DFT results

Crystal & Symmetry & Theory & CIE L* & a* value & CIELAB yellow-blue coordinate b* & CIELAB chroma \\
\hline
YCu$_4$Ge$_2$ (yttrium copper germanide) & Cmmm & r2SCAN & 78 & 0.00 & 4 & 4 \\
NiCrCl$_6$ (nickel chromium chloride) & P$\bar{3}$1m & r²SCAN+U+rVV10 & 40 & 0.00 & -9 & 9 \\
La$_3$Cu$_4$Sb$_4$O$_2$ & I4/mmm & r2SCAN & 75 & 1 & 3 & 3 \\
PtAu$_2$Zn$_7$ intermetallic & P3m1 & r2SCAN & 92 & -1 & 15 & 15 \\
Hf$_3$Ag intermetallic & Pm$\bar{3}$n & r2SCAN & 86 & -4 & 9 & 10 \\
Pt$_6$CuSn intermetallic & Fm$\bar{3}$m & r2SCAN & 84 & -1 & 4 & 4 \\
Ca$_3$AuGe$_3$ (calcium gold germanide) & C2/m & r2SCAN & 72 & -1 & -3 & 4 \\
Ti$_6$VIr$_5$ intermetallic & Cmmm & r2SCAN & 81 & 1 & 7 & 8 \\
Mg$_4$Ag$_2$In$_3$ intermetallic & P$\bar{1}$ & r2SCAN & 92 & -1 & -1 & 2 \\
CrN (chromium nitride) & I4$_1$md & r2SCAN & 75 & -1 & 3 & 3 \\
BaNiRhGe$_2$ (barium nickel rhodium germanide) & I$\bar{4}$m2 & r2SCAN & 72 & 9 & 5 & 10 \\
ZrMo$_2$ intermetallic & P6$_3$/mmc & r2SCAN & 82 & 2 & 2 & 3 \\
KMo$_3$Te$_3$ (potassium molybdenum telluride) & P6$_3$/m & r²SCAN+rVV10 & 69 & 1 & -3 & 4 \\
WRh$_2$Pd$_4$ intermetallic & C2/m & r2SCAN & 86 & -1 & -1 & 2 \\
PdPtAuAl intermetallic & P4mm & r2SCAN & 82 & 2 & 11 & 11 \\
CuTaS2 & P63/mmc & r2SCAN & 70 & -4 & 17 & 17 \\
Rh$_5$SnGe (rhodium tin germanide) & P4/mmm & r2SCAN & 82 & 0.00 & -1 & 1 \\
ScMnAl$_5$ intermetallic & P4/mmm & r2SCAN & 78 & 2 & -2 & 3 \\
Nb$_2$Pd$_3$Cu intermetallic & P4/mmm & r2SCAN & 82 & 2 & 6 & 6 \\
La$_4$Pd$_3$Au intermetallic & Pmm2 & r2SCAN & 75 & 0.00 & 7 & 7 \\
SrLaRh2Ga4 & Amm2 & r2SCAN & 76 & 4 & 1 & 4 \\
Tl$_4$N$_2$Br$_5$ & C2/m & r²SCAN+rVV10 & 42 & 5 & -3 & 5 \\
LaNi$_2$Zn intermetallic & Pmmn & r2SCAN & 80 & 0.00 & 3 & 3 \\
RbAcAu$_2$Sb$_2$ (rubidium actinium gold antimonide) & P$\bar{3}$m1 & r²SCAN+rVV10 & 66 & 12 & -3 & 12 \\